Calculated properties

| Crystal | Symmetry | Case | Theory | Remark | Transition level above the valence band top at a hydrostatic volume change of -1.5% (+1/-1) [eV] | Transition level above the valence band top at a hydrostatic volume change of +1.5% (+1/-1) [eV] | Transition level above the valence band top at -2% biaxial strain in the (001) plane (+1/-1) [eV] | Transition level above the valence band top at +2% biaxial strain in the (001) plane (+1/-1) [eV] | Transition level above the valence band top at -1% strain under uniaxial stress along [100] (+1/-1) [eV] | Transition level above the valence band top at +1% strain under uniaxial stress along [100] (+1/-1) [eV] |
|---|---|---|---|---|---|---|---|---|---|---|
| beta-Ga2O3 | C2/m | Be_{Ga}–V_{O} pair, in its lowest form at each charge | HSE06 hybrid DFT | its two charges lie on unlike sites or axes; not checked against measurements | 3.584 | 3.543 | 3.651 | 3.387 | 3.638 | 3.490 |